RbPS₃ (Immm, no. 71), As substituting for P (AsP), 1 of 8 replaced by DFT-LDA (remark: doubtful: it includes the strain energy of another functional's geometry) -> substitution energy 1.22 eV
Mg₄HfSnO₈ (F4̄3m, no. 216), Bi substituting for Sn (BiSn), 1 of 4 replaced by MS-PBEl (remark: doubtful: it includes the strain energy of another functional's geometry) -> substitution energy 2.38 eV